Formula & System & Functional & Remark & B-Si bond length of the newly formed bond in the product [Å] \\
\hline
dimerized Si(100)-(2×1), θ(H) = 1 ML, one H on every dimer atom & reaction Si-H* + B2H6 → Si-B2H5* + H2 (ligand exchange on a hydrogen-ended surface), 1.18 nm² surface cell & r2SCAN+rVV10 & other bonds change too & 2.02 \\